formula, space group, case, theory, electronic density of states near the Fermi level (within about 0.2 eV) [states/eV per atom]
BaPt4Si4 (barium platinum silicide), "I4/m, #87", "(100) face, t_film = 8.4 Å", hybrid DFT (HSE06), 0.276